HSE06 gives a substitutional P impurity at the Al site (P_Al) in α-Al2O3 (charge +1, spin 1/2, about C3 symmetry, nucleus: Al with 6 O at 1.83 to 1.97 Å, 3.67 Å from the atom with the most spin, mean of 3 alike) (remark: this charge is never the stable one) an aluminum-27 nuclear quadrupole coupling eQV_zz/h of -2.76 MHz, an asymmetry parameter of the electric-field-gradient (EFG) tensor of 0.82, a site spin magnetisation (Voronoi-cell integration) of 0.003 electrons, a site-projected net spin of s character (PAW sphere) of 0.001 electrons, a spin-up minus spin-down p occupation in the atom's PAW sphere of 0.001 electrons and an integrated d spin density inside the atomic PAW sphere of 0.001 electrons.
DD-PBE0 on HSE06 geometries predicts that a H interstitial defect neighboring a N vacancy defect (H_i–Vac_N) in w-AlN (charge +1, spin 1/2, about C1 symmetry, nucleus: Al with 3 N at 1.85 to 1.89 Å, 3.17 Å from the atom with the most spin) (remark: this charge is never the stable one) has an aluminum-27 nuclear quadrupole coupling eQV_zz/h of 15.6 MHz and a site spin magnetisation (Voronoi-cell integration) of 0.219 electrons.